Computed values

[r2SCAN with spin–orbit coupling] Be2AgTl3F8 (P-3m1): valence spin splitting = 0.00 meV, valence spin splitting coefficient α = 0.00 eV Å, conduction spin splitting = 0.00 meV, conduction spin splitting coefficient α = 0.00 eV Å
[r2SCAN with spin–orbit coupling] K2Se3 (Cmc2_1): valence spin splitting = 11 meV, conduction spin splitting = 0.00 meV
[r2SCAN with spin–orbit coupling] GaTlNa2F6 (R3): valence spin splitting = 5 meV, conduction spin splitting = 11 meV, conduction spin splitting coefficient α = 0.21 eV Å
[r2SCAN with spin–orbit coupling] C7H5ClN2O2 (P-1): valence spin splitting = 0.00 meV, valence spin splitting coefficient α = 0.00 eV Å, conduction spin splitting = 0.00 meV, conduction spin splitting coefficient α = 0.00 eV Å
[r2SCAN with spin–orbit coupling] LuLiK2Cl6 (Fm-3m): valence spin splitting = 0.00 meV, valence spin splitting coefficient α = 0.00 eV Å, conduction spin splitting = 0.00 meV, conduction spin splitting coefficient α = 0.00 eV Å
[r2SCAN with spin–orbit coupling] Rb3Br2Cl (Immm): valence spin splitting = 0.00 meV, valence spin splitting coefficient α = 0.00 eV Å, conduction spin splitting = 0.00 meV, conduction spin splitting coefficient α = 0.00 eV Å
[r2SCAN with spin–orbit coupling] Sn2Ge2O7 (P-1): valence spin splitting = 0.00 meV, valence spin splitting coefficient α = 0.00 eV Å, conduction spin splitting = 0.00 meV, conduction spin splitting coefficient α = 0.00 eV Å
[r2SCAN with spin–orbit coupling] C22H32N2O5 (P1): valence spin splitting = 0.00 meV, conduction spin splitting = 0.00 meV
[r2SCAN with spin–orbit coupling] ReNClF5 (P21/m): valence spin splitting = 0.00 meV, valence spin splitting coefficient α = 0.00 eV Å, conduction spin splitting = 0.00 meV, conduction spin splitting coefficient α = 0.00 eV Å
[r2SCAN with spin–orbit coupling] TeSe5 (C2): valence spin splitting = 230 meV, conduction spin splitting = 6 meV
[r2SCAN with spin–orbit coupling] CsBiNb2O7 (Pmc21): valence spin splitting = 15 meV, conduction spin splitting = 0.00 meV, conduction spin splitting coefficient α = 0.10 eV Å
[r2SCAN with spin–orbit coupling] In2S3 (Cc): valence spin splitting = 0.00 meV, conduction spin splitting = 0.00 meV
[r2SCAN with spin–orbit coupling] ReO2Cl3 (Pnnm): valence spin splitting = 0.00 meV, valence spin splitting coefficient α = 0.00 eV Å, conduction spin splitting = 0.00 meV, conduction spin splitting coefficient α = 0.00 eV Å
[r2SCAN with spin–orbit coupling] CaBaAsF (P4/nmm): valence spin splitting = 0.00 meV, valence spin splitting coefficient α = 0.00 eV Å, conduction spin splitting = 0.00 meV, conduction spin splitting coefficient α = 0.00 eV Å
[r2SCAN with spin–orbit coupling] AgAsOS (P21): valence spin splitting = 7 meV, conduction spin splitting = 7 meV, conduction spin splitting coefficient α = 0.13 eV Å
[r2SCAN with spin–orbit coupling] GaSe2 (Pm): valence spin splitting = 0.00 meV, valence spin splitting coefficient α = 0.16 eV Å, conduction spin splitting = 4 meV
[r2SCAN with spin–orbit coupling] C16H17N3O4 (P-1): valence spin splitting = 0.00 meV, valence spin splitting coefficient α = 0.00 eV Å, conduction spin splitting = 0.00 meV, conduction spin splitting coefficient α = 0.00 eV Å
[r2SCAN with spin–orbit coupling] Ga2MgS4 (I-42m): valence spin splitting = 1 meV, conduction spin splitting = 0.00 meV
[r2SCAN with spin–orbit coupling] C11H12N4S2 (P-1): valence spin splitting = 0.00 meV, valence spin splitting coefficient α = 0.00 eV Å, conduction spin splitting = 0.00 meV, conduction spin splitting coefficient α = 0.00 eV Å
[r2SCAN with spin–orbit coupling] KNa3Ag2As2 (Pm): valence spin splitting = 0.00 meV, conduction spin splitting = 0.00 meV, conduction spin splitting coefficient α = 0.20 eV Å
[r2SCAN with spin–orbit coupling] C8H4O4Sn (C2): valence spin splitting = 3 meV, conduction spin splitting = 0.00 meV
[r2SCAN with spin–orbit coupling] Li13P4N10Br3 (Fm-3m): valence spin splitting = 0.00 meV, valence spin splitting coefficient α = 0.00 eV Å, conduction spin splitting = 0.00 meV, conduction spin splitting coefficient α = 0.00 eV Å
[r2SCAN with spin–orbit coupling] ZnBeS2 (Pmn21): valence spin splitting = 0.00 meV, conduction spin splitting = 0.00 meV
[r2SCAN with spin–orbit coupling] Ca2H2Te (I4/mmm): valence spin splitting = 0.00 meV, valence spin splitting coefficient α = 0.00 eV Å, conduction spin splitting = 0.00 meV, conduction spin splitting coefficient α = 0.00 eV Å